DFT results

formula	theory	O-Si bond length in the transition state (breaking bond) [angstrom]	ν_imag of the transition state (magnitude, slab frozen) [cm⁻¹]	net adsorbate charge at the transition state from Bader analysis [e]	zero-point energy contribution to the forward activation barrier [eV]
SiIOCH₃* → CH₃O* + SiI* step on the Si-terminated ZrSi₂(021) slab (bulk axes ordered c < a < b)	rev-vdW-DF2	2.38	32	-0.90	-0.02